Computed values

TiCoCuAl (110) in Pmm2, no. 25, 6.5 Å slab by PBEsol => specific surface energy 1.69 J/m²